We ran GGA-PBEsol on rhombohedral magnesium cadmium tungsten oxide (MgCd₂WO₆) (R3) (fixed MgZn₂WO₆ cell) and found that its min. optical phonon freq. at Γ (imag. as negative) is 53.29 cm^-1.